First-principles data

According to r2SCAN+rVV10, the (210) surface of Zn3BeS4 in Pmn2_1, orthorhombic has a specific surface energy of 0.66 J/m².
According to r2SCAN+rVV10, the (0001) surface of Mg2(O2)Cl2 in P-3m1, trigonal has a specific surface energy of 0.11 J/m².
According to r2SCAN+D4, the (0001) surface of Hf2GeTe2 in R-3m, rhombohedral has a specific surface energy of 0.15 J/m².
According to r²SCAN, the (112) surface of W4Ni2Rh3Ir7 in P-4m2 (no spin) has a specific surface energy of 2.91 J/m².
At the r²SCAN level, the (112) surface of Li7CuGa8Te16 in P-4, tetragonal shows a specific surface energy of 0.36 J/m².
According to r2SCAN+rVV10, the (0001) surface of Ca2Y2O5 in P63mc has a specific surface energy of 0.47 J/m².
At the r2SCAN+rVV10 level, the (20-1) surface of CuCd2InSe4 in Cm, monoclinic shows a specific surface energy of 0.50 J/m².
At the r²SCAN level, the (0001) surface of Zr12Ta5C16O2 in P-3m1, trigonal shows a specific surface energy of 0.15 J/m².